HISS predicts that a (100)-oriented tetragonal Sc2Zn surface (space group I4/mmm) (d_slab = 8.1 Å) (remark: doubtful: it includes the strain energy of another functional's geometry) has a γ_surf of 1.45 J m⁻².

HSE06 predicts that a (100)-oriented tetragonal AgCu2Al4 surface (space group I4mm) (d_slab = 4.1 Å) (remark: doubtful: the cell's symmetry or starting geometry may have kept it from a lower structure) has a density of electronic states g(E) within roughly 0.2 eV on either side of the Fermi level of 0.270 states/eV per atom.